Computed values

La6Pt4CuAuIn6 (P-62m) by WC (remark: doubtful: it includes the strain energy of another functional's geometry) → enthalpy of mixing ΔH_mix from the P-62m end members La3Pt2CuIn3 and La3Pt2AuIn3 0.923 meV per atom